Ni3Co4Ru (Pmmm)
functional: r²SCAN
net magnetic moment: 1.4 μB/atom

Pt2SnTiS8 (C2/m), +0.8% uniaxial strain along [001]
functional: GGA-PBEsol
calculated smallest direct gap: 0.616 eV

Ag2Mo5 (C2/m)
functional: HISS
calculated band gap: 0.0 eV

IrNdAs (I41md)
functional: MS-B86bl
density of states within about 0.2 eV of the Fermi level: 1.924 states/eV per atom
spin polarisation near the Fermi level: 73.23 %
largest spin moment on one atom: 2.947 μB

MnSc3Mg2S8 (R-3m), at 3 GPa
functional: LDA+SOC
remark: doubtful: the smearing may have much effect on the result
net magnetic moment: 0.3 μB/atom

Lu2CCl2 (P-3m1), on the lattice of Sc2CCl2
functional: HSE06+D3(BJ)
mean electron effective mass: 0.34 m_e

SrPO3 (I4/mmm)
functional: revM06
calculated smallest direct gap: 5.661 eV
median energy of the optical transitions: 11.64 eV

YLaSi2O7 (C2/c), C2 order with 33% unlike pairs
functional: WC
remark: doubtful
hole mass (harmonic mean over directions): 2.173 m_e

InScY6N8 (P2/m), -1% biaxial strain in the (100) plane
functional: GGA-PBEsol
energy relative to the unstrained cell: 3.315 meV/atom
mean in-plane stress, positive in tension: -3.822 GPa

HgP2 (P63/mmc), +2% biaxial strain in the (0001) plane
functional: r²SCAN+D3(BJ)
calculated smallest direct gap: 0.771 eV

PbCoRhTi (F-43m)
functional: HSE
remark: not the ground state
bulk modulus: 163 GPa

Sn2InCo4Sb (I4/mmm), on the lattice of Ag4InSn2Sb
functional: HSE
calculated band gap: 0.0 eV

MnCsBr3 (P63/mmc), -2% biaxial strain in the (0001) plane
functional: PBEsol+U
remark: not the ground state
net magnetic moment: 1.0 μB/atom

BSe (R3m)
functional: rev-vdW-DF2
calculated band gap: 1.7 eV

Cu3FeZr4 (P4/mmm)
functional: DFT-LDA
density of states within about 0.2 eV of the Fermi level: 1.192 states/eV per atom
spin polarisation near the Fermi level: 7.09 %
largest spin moment on one atom: 0.738 μB

Al5RuTi (P4/mmm), -2% biaxial strain in the (001) plane
functional: rMS-RPBEl
density of states within about 0.2 eV of the Fermi level: 0.375 states/eV per atom
energy relative to the unstrained cell: 8.887 meV/atom
mean in-plane stress, positive in tension: -4.412 GPa